TaMoS2Te2, Sc substituting for Ta in a sheet, 1 in 6 by PBEsol -> density of states within about 0.4 eV of the Fermi level 0.601 states/eV per atom